Calculated properties

[DFT-PBEsol] Pb4SnSe5 (C2/m, #12): calculated gap between filled and empty levels = 0.028 eV